Benchmark for Nb3Co2Si (Fd-3m)

Lattice constant a
- experiment: 11.196 Å (eta (unfilled Ti2Ni type))
- calculated, PBE: 11.19 Å